First-principles data

compound & symmetry & system & theory & LDA energy relative to the lower-energy structure reported for its trial [meV per atom] \\
\hline
rock-salt HfN & Fm-3m & compare: structure & LDA against the same structure relaxed again & 16 \\